First-principles data

Cu2Ag3Au2 [Cmmm], 197Au Mössbauer spectrum by DFT (r2SCAN) => quadrupole splitting (Au) -1.45 mm/s, field gradient Vzz (Au) -13.6 ×10²¹ V/m², field gradient's asymmetry (Au) 0.18
MnPd<sub>9</sub>Ga<sub>2</sub> intermetallic [P4/mmm] by r²SCAN+SOC => orbital moments (spins along c, Mn) 0.015 μB, orbital moments (spins along a, Mn) 0.015 μB
magnesium zinc tin arsenide (MgZnSn<sub>2</sub>As<sub>4</sub>) [I-4], Vac<sub>Sn</sub>, 2d site at (0, 0.5, 0.75) by hybrid DFT (HSE06) (remark: further charges may be stable) => transition level above valence band (+2/0) 0.07 eV, transition level below conduction band (+2/0) 0.91 eV
amorphous Ti<sub>0.8</sub>Ta<sub>0.2</sub>O<sub>2.1</sub> deposited on GaN by r²SCAN with hybrid band edges (remark: a learned potential made the glass; this method missed its lab check) => hole barrier 1.074 eV